Computed values

| compound | symmetry | case | functional | result |
|---|---|---|---|---|
| Pb₃Cd₂Se₅ | #12 | +1% biaxial strain in the (001) plane | MACE-MPA-0 (machine-learned potential) | elastic strain energy 1.447 meV per atom; mean biaxial stress (tension positive) 0.829 GPa |
| W₂MoS₃Se₃ | - | freestanding sheet, +2.4% uniaxial strain in its plane, at right angles to a shortest lattice vector, other dimensions held | GGA-PBEsol | elastic strain energy 6.416 meV per atom; 2D uniaxial stress σ (positive in tension) 3.015 N/m |